Computed values

[r2SCAN] monoclinic AuHgS [C2/m, no. 12]: ΔH_f = -0.16 eV per atom